Computed values

Ti2Ni7 in C2/m, no. 12
functional: PBEsol
formation energy: -0.35 eV per atom

Al3PAs2 in Immm
functional: PBEsol
formation energy: -0.27 eV per atom

Hf2TiWNi2Si6 in Cm, no. 8
functional: MS0
remark: doubtful: it includes the strain energy of another functional's geometry
formation energy: -0.29 eV per atom

LaAs2 in Cmmm
functional: SevenNet-l3i5 (machine-learned potential)
remark: doubtful: it relaxed to a cell whose proportions differ from the given one's by over 8%
formation energy: -1.00 eV per atom